DFT results

compound  space group  system  method  remark  result
Y3Al5O12  Ia-3d  Au migration by the interstitial mechanism, garnet, charge +1  DFT-HSE06  -  migration barrier (in all three dimensions) 0.86 eV
rutile SnO2  -  Vac_O-mediated N_O diffusion, q=+1  DFT-HSE06  this method missed its lab check  migration barrier (along [0 0 1]) 2.10 eV
magnesium oxide MgO  -  interstitial Na (Na_i) diffusion, q=+1  DFT-HSE06  this method missed its lab check  migration barrier (in all three dimensions) 0.31 eV
gallium antimonide GaSb  -  interstitial P (P_i) diffusion, q=+1  RPA+ on r2SCAN's orbitals  r2SCAN's gap at that k-point is only 0.34 eV in one structure, and the RPA is unsure at small gaps  migration barrier (in all three dimensions) 0.62 eV
tetragonal In2SbAs  P-4m2, #115  interstitial In (In_i) diffusion, path: the easiest  r2SCAN+rVV10 on a learned potential's paths  -  migration barrier 0.83 eV
weberite Sr2Sb2O7  -  Vac_O migration, ion charge: -2, path: the easiest  HSE06 on a learned potential's paths  -  migration barrier 0.64 eV
Pt  -  Vac_Pt-mediated Sn_Pt diffusion  DFT-r2SCAN  -  migration barrier (in all three dimensions) 1.26 eV; top of the highest hop in which the guest moves 0.73 eV; activation energy of diffusion 1.67 eV; vacancy formation energy 0.58 eV; solute-vacancy binding energy (positive if they attract) 0.17 eV
TiO2  I41/amd  Zr migration by the interstitial mechanism, anatase, charge +4  DFT-r2SCAN  -  migration barrier (in all three dimensions) 2.01 eV